{"formula": "Ti₄Ba₃F₁₈", "sg": "P1̄, No. 2", "xc": "r2SCAN", "remark": "the magnetic order is undecided", "maximum magnetic moment on an individual atom [μB]": 0.72, "μ0M [T]": 0.11}
{"formula": "CoF3", "sg": "I41/amd", "xc": "r2SCAN+U", "formation energy per atom [eV atom⁻¹]": -2.10, "lab value": "CoF3 (R-3c): formation enthalpy = -2.101 eV/atom (298 K)"}
{"formula": "VSrBaO₄", "sg": "P4/nmm, No. 129", "case": "transition: Néel", "xc": "r2SCAN+U fit to orders, Monte Carlo", "Néel temperature from energy mapping [K]": 85}
{"formula": "NdPb₄Te₅", "sg": "R3̄m, No. 166", "xc": "r2SCAN+rVV10", "formation energy per atom [eV atom⁻¹]": -0.70}